Simulation summary

Calculations on a Zn_Ga center (4-fold site) in Sr2Au4Ga3Ge [C222, no. 21] (on 1 of 9 sublattice sites) with LDA yield a mean density of states in a window of roughly ±0.4 eV centred on E_F of 0.415 states/eV per atom.
Calculations on MgNb2Ir3 [P4/mmm, no. 123] with PBEsol (remark: without LO-TO splitting) yield an ω_max(Γ) of 314 cm-1.